| crystal | system | method | remark | H_rel (298 K, separated reactants as zero) [kJ/mol] |
|---|---|---|---|---|
| product complex of the gas-phase ligand exchange Ni(CH2CHCH2)Cp + AlH3 → NiH(CH2CHCH2) + AlH2Cp | spin-zero state | PBE0-D3(BJ)//ωB97X-D3(BJ) | not checked against measurements | -123.4 |